First-principles data

1. a-ZrF4, reaction Zr* + F* + CH3OH(g) → Zr(OCH3)* + HF(g) at a top Zr atom (originally bonded to 6 F), 1.39 nm² cell: RPBE//r²SCAN+rVV10 (remark: not checked against measurements; one site of one small amorphous model) reaction energy for uptake of the ligand 0.15 eV
2. CdF2(111), reaction Cd* + F* + Sn(acac)2(g) → Cd(acac)* + SnF(acac)(g) at a top Cd atom (originally bonded to 7 F), 1.50 nm² cell: RPBE//r²SCAN+rVV10 (remark: not checked against measurements) reaction energy for uptake of the ligand 0.63 eV
3. fluorinated (-111) surface of monoclinic HfO2 with 18.3 F atoms per nm², reaction Hf(NMe2)* + F* + Ga(NMe2)3(g) → Hf(NMe2)2* + GaF(NMe2)2(g) at a top Hf atom (originally bonded to 6 F; already out on the surface, 6.3 Å from its lattice site), in a rebuilt form of the surface, 1.31 nm² cell: rev-vdW-DF2//r²SCAN+rVV10 (remark: not checked against measurements; includes a rearrangement of the surface; the surface has many rebuilt forms, and lower ones may exist; the surface is metastable, as it has a lower form) reaction energy for uptake of the ligand 0.28 eV
4. α-AlF3(01-12) with a single AlF3 ad-unit, reaction Al(tfac)* + F* + Htfac(g) → Al(tfac)2* + HF(g) (tfac = trifluoroacetylacetonate) at the added Al atom (originally bonded to 5 F), 1.92 nm² cell: r²SCAN+rVV10 (remark: not checked against measurements; a state may be metastable) reaction energy for uptake of the ligand -1.08 eV
5. β-PbF2(111), reaction Pb(acac)* + F* + Sn(acac)2(g) → Pb(acac)2* + SnF(acac)(g) at a top Pb atom (originally bonded to 7 F), 1.35 nm² cell: rev-vdW-DF2//r²SCAN+rVV10 (remark: not checked against measurements; a state may be metastable; may include a rearrangement of the surface) reaction energy for uptake of the ligand -0.22 eV
6. GaF3 (01-12) facet at its site of sixfold coordination, reaction Ga(NMe2)2* + F* + Ga(NMe2)3(g) → Ga(NMe2)3* + GaF(NMe2)2(g) at a top Ga atom (originally bonded to 6 F), 2.01 nm² cell: ωB97M-V//r²SCAN+rVV10 (remark: not checked against measurements; a state may be metastable) reaction energy for uptake of the ligand -0.62 eV
7. fluorinated MgO(111), with 13.1 F per nm², reaction Mg(CH3)* + F* + Al(CH3)3(g) → Mg(CH3)2* + AlF(CH3)2(g) at a top Mg atom (originally bonded to 3 O and 3 F), 1.22 nm² cell: HSE06-D3(BJ)//r²SCAN+rVV10 (remark: not checked against measurements) reaction energy for uptake of the ligand 1.04 eV
8. SrF2(111), reaction Sr* + F* + Hdmae(g) → Sr(dmae)* + HF(g) (dmae = 2-dimethylaminoethoxide) at a top Sr atom (originally bonded to 7 F), 1.29 nm² cell: ωB97M-V//r²SCAN+rVV10 (remark: not checked against measurements) reaction energy for uptake of the ligand 0.34 eV